Simulation summary

a-Ga-Zn-O (cation ratio Ga:Zn = 2:1), H atom (neighbours Zn at 1.75 Å (which has 4 O); nearest O at 2.53 and 2.64 Å; H at 0.922 Å) at an O vacancy holding two H (charge +1; as H2; the missing O was bonded to 2 Ga and 2 Zn; nearest metals Ga at 2.2 Å, Ga at 2.3 Å, Zn at 2.3 Å, Zn at 2.4 Å and Zn at 3.4 Å); LAK on r2SCAN geometries (remark: not checked against measurements; a learned potential made the glass; this form is never the stable one in HSE06); one-third of the trace of the ¹H hyperfine tensor: 177 MHz; ¹H HFCC (smallest-magnitude principal component): 165 MHz; intermediate-magnitude principal value of the ¹H hyperfine tensor: 167 MHz; largest-magnitude principal value of the ¹H hyperfine tensor: 198 MHz
cubic yttrium sesquioxide in Ia-3, point defect v_Y, on Y bonded to 6 O at 2.28 Å on average, magnetization 0 μB per cell at charge -1 and 1 μB per cell at charge -2, not the lowest-energy form at charge -2; HISS (remark: one charge is never the lowest (negative U); a lower electronic state was found; one vibration describes it poorly; from an extrapolated curve; such values missed their lab check); HR factor, q = -2, starting at the q = -1 geometry: 120
SrF2(111), reaction Sr* + 2 F* + CH3COOH(g) → Sr vacancy + SrF(CH3COO)(g) + HF(g) at a top Sr atom (originally bonded to 7 F), simulation cell with a 1.29 nm² cross-section parallel to the surface; ωB97M-V//r2SCAN+rVV10 (remark: r2SCAN+rVV10 missed its lab check on which materials etch); net reaction energy per atom removed: 6.47 eV
the aqueous cleavage of the Si-N bond of SiF2-NH in the ring SiF2NH(SiH2NH)3 (a cluster model of silicon nitride) by H3PO4, 3 further explicit waters, etchant at 1 mol/L, associative path; r2SCAN-D4/SMD//B3LYP-D4 (remark: this method missed its lab check; ωB97M-V's Si-N barriers are far below those from measured etch rates); Gibbs free energy of activation ΔG‡ at 25 °C for the greatest climb from the reactants or any previously reached minimum: 45.7 kJ mol⁻¹; base-10 logarithm of the per-bond Eyring rate in s⁻¹ at 25 °C and an etchant concentration of 1 mol L⁻¹: 4.8
ordered Sc0.125Al0.875N in Cm, point defect Ta_i, ordered phase of the alloy; r2SCAN (remark: the spin is unsure; a lower state may be missing); μ_Ta in the PAW sphere at defect charge state q = 0: 0.39 μB
reaction of SiCl2(OH)2 with H2O to form SiCl(OH)3 and HCl in the gas phase; ωB97X-D3(BJ); reacting Si-Cl bond length in reactant 1: 2.04 Å; Si-Cl Mayer BO (reacting bond, reactant 1): 1.18; atomic charge of Si in the first reactant from Hirshfeld population analysis: 0.47 e; H–O interatomic distance for the bond undergoing reaction in the second reactant: 0.96 Å; Mayer bond order of the reacting H-O bond in the second reactant: 1.00
a-In-Ga-O (cation ratio In:Ga = 1:2), In atom (bonded to 4 O; to 5 O without the defect; 2.68 Å from the defect) at interstitial H (charge -1; as H on metal; nearest metals Ga at 1.8 Å, In at 2.0 Å, In at 2.7 Å, Ga at 3.2 Å and In at 3.4 Å); r2SCAN (remark: such values missed their lab check, which had only other elements; a learned potential made the glass; usually not the lowest form at this charge); ¹¹⁵In quadrupolar coupling constant C_Q: 392 MHz; electric field gradient asymmetry parameter: 0.28
the aqueous cleavage of the Al-N bond of AlF2(H2O)-NHAl(OH)2(H2O) (a cluster model of AlN) by HCl, 3 further explicit waters, etchant at 1 mol/L, its parts already together, a path on which the metal first binds the new group; ωB97M-V/SMD//B3LYP-D4 (remark: this method missed its lab check; includes the metal's uptake of water; the metal may hold too few waters; forms with a further bridge, which can be much lower, were left out); electronic energy of the reactant complex relative to the isolated reactants: -119.0 kJ mol⁻¹; relative electronic energy of TS1 (Al–Cl formation and H transfer, separated reactants set to zero): -76.4 kJ mol⁻¹; ΔE_elec (separated reactants → INT, bond intact, new metal-bound group other than H2O): -116.0 kJ mol⁻¹; Eel(TS2, Al–N cleavage) − Eel(separated reactants): -34.8 kJ mol⁻¹; E_elec(PC) rel. to isolated reactants: -161.6 kJ mol⁻¹